Simulation summary

formula  space group  functional  remark  result
LaCoAl4Ge2  R-3m  DFT-PBEsol  -  volume per atom 19.1 Å^3/atom
FrAg3S2  P-3m1  DFT-PBEsol  -  E$_{form}$ -0.41 eV atom⁻¹
BaB2SiSe6  P1  DFT-HSE06  -  volume per atom 22.8 Å^3/atom
SrBaCu2As2  P-3m1  DFT-PBEsol  -  volume per atom 22.9 Å^3/atom
TiMoCSi  Pmm2  r2SCAN+SOC  doubtful: it includes the strain energy of another functional's geometry  E$_{form}$ -0.22 eV atom⁻¹
Mg$_{2}$ScPd  F-43m  AM05+SOC  -  E$_{form}$ -0.37 eV atom⁻¹
Cd4S2SeTe  I-42m  Stillinger-Weber (force field)  -  bulk modulus K 54 GPa
AcAg$_{2}$BSe$_{2}$S$_{2}$  C2  DFT-PBEsol  -  volume per atom 20.7 Å^3/atom